Computed values

the reaction ZrSi2(s) + SiCl4(g) → 3 Si(s) + ZrCl4(g) was studied in r2SCAN+rVV10//rev-vdW-DF2 (remark: this method missed its lab check, putting depositions too far uphill), where its electronic reaction energy equals -0.61 eV, its reaction free energy with each gas at 1 bar (200 °C) equals -0.74 eV, its reaction free energy with each gas at 1 bar (300 °C) equals -0.77 eV and its reaction free energy with each gas at 1 bar (400 °C) equals -0.80 eV.

Within optB88-vdW//rev-vdW-DF2, the reaction Cu(hfac)2(g) + 21/4 O3(g) → Cu(s) + 5/2 CF4(g) + 7/4 CO2(g) + 23/4 CO(g) + 21/4 O2(g) + 2 HF(g) (hfac: hexafluoroacetylacetonate) (remark: this method missed its lab check, putting depositions too far uphill) is found to have an electronic reaction energy of -15.07 eV, a reaction free energy with each gas at 1 bar (200 °C) of -23.67 eV, a reaction free energy with each gas at 1 bar (300 °C) of -25.35 eV and a reaction free energy with each gas at 1 bar (400 °C) of -27.00 eV.

the reaction Sc(Me-amd)Cp2(g) + 1/2 Si2Cl6(g) → ScSi(s) + 2 CpH(g) + 2 C2H2(g) + N2(g) + 3 HCl(g) (Me-amd: N,N'-dimethylacetamidinate) was studied in optB88-vdW//rev-vdW-DF2 (remark: this method missed its lab check, putting depositions too far uphill), where its electronic reaction energy equals 10.82 eV, its reaction free energy with each gas at 1 bar (200 °C) equals 5.58 eV, its reaction free energy with each gas at 1 bar (300 °C) equals 4.63 eV and its reaction free energy with each gas at 1 bar (400 °C) equals 3.69 eV.

Within r2SCAN+rVV10//rev-vdW-DF2, the reaction Ir(acac)3(g) + 9 H2O(g) → Ir(s) + 15 CO(g) + 39/2 H2(g) (acac: acetylacetonate) (remark: this method missed its lab check, putting depositions too far uphill) is found to have an electronic reaction energy of 26.74 eV, a reaction free energy with each gas at 1 bar (200 °C) of 6.05 eV, a reaction free energy with each gas at 1 bar (300 °C) of 2.71 eV and a reaction free energy with each gas at 1 bar (400 °C) of -0.67 eV.